First-principles data

Ba2ZnO2Cl2 (C2/m) by r2SCAN → average electron effective mass 0.47 m_e
NbRuP (F-43m) by OFR2 → average electron effective mass 0.29 m_e
Ga4BSb5 (I-4m2) by MGGAC → average electron effective mass 0.17 m_e
TiSiC2 (R3m) by r²SCAN-L → average electron effective mass 0.76 m_e